Simulation summary

Formula	System	Method	Remark	⟨ε_∞⟩
tetragonal P42/nmc ZrO2 co-doped with Sc on 6.25% of cation sites and F on 3.12% of anion sites	relaxed lattice parameters and positions (zero stress), one Zr30Sc2O62F2 SQS, no configurational averaging	GGA-PBEsol	not checked against measurements	5.47
Pr-doped monoclinic ZrO2 (P21/c) with Pr on 6.25% of cation sites and charge-compensating vacancies on 1.56% of O sites	relaxed lattice parameters and positions (zero stress), one Zr30Pr2O63 SQS, no configurational averaging	HSE	not checked against measurements	4.47
tetragonal P42/nmc Hf0.5Zr0.5O2 with La substituting 12.5% of the cation sites and charge-compensating vacancies on 3.12% of the O sites	lattice-matched to the polar phase's (001) plane under 0% biaxial strain, own minimum-energy orientation, cation disorder from a single Hf14Zr14La4O62 SQS	GGA-PBEsol	not checked against measurements; the tetragonal cell is distorted, and is tetragonal only on average	5.26
polar Pca2₁ HfO2 containing La on 12.5% of cation sites together with compensating O-site vacancies on 3.12% of O sites	relaxed lattice parameters and positions (zero stress), one Hf28La4O62 SQS, no configurational averaging	GGA-PBEsol	not checked against measurements	5.06
Mn-doped monoclinic HfO2 (P21/c) with Mn on 3.12% of cation sites and charge-compensating vacancies on 1.56% of O sites	relaxed lattice parameters and positions (zero stress), one Hf31MnO63 SQS, no configurational averaging	r2SCAN+rVV10	not checked against measurements	4.56
Sc/Ta co-doped tetragonal Hf0.5Zr0.5O2 (P42/nmc) with 3.12% Sc and 3.12% Ta on the cation sites	relaxed lattice parameters and positions (zero stress), one Hf15Zr15ScTaO64 SQS, no configurational averaging	GGA-PBEsol	not checked against measurements	5.40
tetragonal (P42/nmc) Hf0.5Zr0.5O2 with Ce on 6.25% of the cation sites	clamped to the polar phase's (111) plane at +1% biaxial strain, in its own lowest orientation, one quasi-random Hf15Zr15Ce2O64 cell	GGA-PBEsol	not checked against measurements	5.53
tetragonal P42/nmc ZrO2 with La substituting 12.5% of the cation sites and charge-compensating vacancies on 3.12% of the O sites	lattice-matched to the polar phase's (001) plane under -2% biaxial strain, own minimum-energy orientation, cation disorder from a single Zr28La4O62 SQS	GGA-PBEsol	not checked against measurements; the tetragonal cell is distorted, and is tetragonal only on average	5.46